DFT results

Q: What does DFT-r2SCAN give for Sc6BiSb3Te2 (C2)?
A: The mean distance from Sb to its 6 nearest neighbours is 2.927 Å and the mean distance from Bi to its 6 nearest neighbours is 2.976 Å.

Q: What does DFT-r2SCAN give for La₄PSb₂As (Cmmm, no. 65)?
A: The mean distance from Sb to its 6 nearest neighbours is 3.180 Å.

Task: estimate the DFT-r2SCAN result for Sc₄PAsBiSb (Imma, no. 74).
Answer: mean distance from Sb to its 6 nearest neighbours 2.844 Å

Q: What does DFT-r2SCAN give for In₄Ga₂Sb₅P (C2, no. 5)?
A: The mean distance from Sb to its 6 nearest neighbours is 3.008 Å and the mean distance from P to its 6 nearest neighbours is 2.704 Å.

Task: estimate the DFT-r2SCAN result for In₃Au₂Sb₃P₂ (C2/m, no. 12).
Answer: mean distance from Sb to its 6 nearest neighbours 2.969 Å and mean distance from P to its 6 nearest neighbours 2.723 Å

Task: estimate the r²SCAN+D3(BJ) result for Bi₃SbS₂Se₂Te₂ (Cm, no. 8).
Answer: mean distance from Sb to its 6 nearest neighbours 2.932 Å and mean distance from Bi to its 6 nearest neighbours 2.954 Å

Q: What does DFT-r2SCAN give for Sc₅Sb₃AsS (Imm2, no. 44)?
A: The mean distance from Sb to its 6 nearest neighbours is 2.890 Å.

Task: estimate the DFT-r2SCAN result for BiSb₃Ge₂O₁₀ (P1, no. 1).
Answer: mean distance from Sb to its 6 nearest neighbours 2.395 Å

Q: What does DFT-r2SCAN give for LaY₅Sb₆ (C2/m, no. 12)?
A: The mean distance from Sb to its 6 nearest neighbours is 3.137 Å.